First-principles data

single Pd adatom at a square-microfacet (A-type) step on the Os(0001) surface by r2SCAN+rVV10 (remark: this method missed its lab check on barriers) -> hopping barrier on the upper terrace 0.246 eV, hopping barrier along the step's foot 0.718 eV, barrier for descending the step by a hop, from its upper edge 0.537 eV, Ehrlich-Schwoebel barrier by a hop (descent saddle less terrace saddle) 0.086 eV
single Co adatom at a square-microfacet (A-type) step on the Ag(111) surface by RPBE (remark: the same calculation in r2SCAN+rVV10 missed its lab check on barriers) -> hopping barrier on the upper terrace 0.057 eV, hopping barrier along the step's foot 0.350 eV, barrier for descending the step by a hop, from its upper edge 0.422 eV, Ehrlich-Schwoebel barrier by a hop (descent saddle less terrace saddle) 0.354 eV, barrier for descending the step by exchange, from its upper edge 0.161 eV, Ehrlich-Schwoebel barrier by exchange (descent saddle less terrace saddle) 0.093 eV